DFT results

When intermetallic Nb2NiRu (No. 51) (superlattice, 2/2 stacking) is calculated with DFT (PBEsol), the heat of formation is -0.17 eV per atom.
We ran DFT (PBEsol) on Ca3MgN (Pm-3m) and found that its heat of formation is -0.48 eV per atom.
We ran SOGGA on strontium platinum germanide (SrPt2Ge) (No. 166) (remark: doubtful: it includes the strain energy of another functional's geometry) and found that its heat of formation is -0.65 eV per atom.
When GeScBiS2Te2 (No. 25) (superlattice, 2/2 stacking) is calculated with PET-MAD-S 1.6 (machine-learned potential), the heat of formation is -0.67 eV per atom.
When niobium cobalt iridium silicide (Nb2CoIrSi2) (No. 115) (superlattice, 2/2 stacking) is calculated with DFT (PBEsol), the heat of formation is -0.70 eV per atom.
When intermetallic TiNbBi (No. 129) is calculated with HSE06 hybrid DFT, the heat of formation is -0.09 eV per atom.
We ran HSE06 hybrid DFT on rubidium gold carbide (RbAuC2) (No. 131) and found that its heat of formation is 0.17 eV per atom.
When intermetallic Pt2Cu3Au3 (No. 13) (superlattice, 2/2 stacking) is calculated with DFT (PBEsol), the heat of formation is -0.06 eV per atom.
When intermetallic HfIn3 (No. 139) is calculated with PET-OMat-S (machine-learned potential), the heat of formation is -0.08 eV per atom.
When intermetallic AgHfZrPd (No. 99) is calculated with DFT (PBEsol), the heat of formation is -0.42 eV per atom.
When zinc tantalum nitride (Zn2TaN3) (No. 36) is calculated with PET-OMAD-S (machine-learned potential), the heat of formation is -0.61 eV per atom.
When lithium gold antimonide (Li2AuSb) (No. 216) is calculated with r2SCAN meta-GGA, the heat of formation is -0.61 eV per atom.